Simulation summary

Task: estimate the hybrid DFT (HSE06) result for substitutional platinum complexed with substitutional boron (Pt_Si–B_Si) in diamond cubic Si (charge 0, spin 1/2, about C3v symmetry, nucleus: Si with 4 Si at 2.36 to 2.37 Å, 5.77 Å from the atom with the most spin, mean of 3 alike).
Answer: atomic spin population (Voronoi partitioning) 0.011 electrons, s-orbital spin population in the atom's PAW sphere 0.001 electrons and atomic p spin population ρp (PAW sphere) 0.004 electrons